Calculated properties

Formula & System & Theory & Remark & Solution energy (taking up bixbyite In2O3 and giving off monoclinic HfO2) [eV per In] \\
\hline
polar o-phase (Pca21) HfO$_{2}$ (001) film with 6 layers of metal ions and vacuum on both sides & polar axis along c, 1×2 supercell (52 Å²) with 2 OH⁻ adsorbed on the positive surface and 2 H⁺ on the negative surface, 2 In substituting for Hf and 1 oxygen vacancy, dopants in the outermost cation layer of the positive polar surface & r2SCAN on r2SCAN+rVV10 geometries & not checked against measurements; includes a lasting rearrangement of the host & -0.030 \\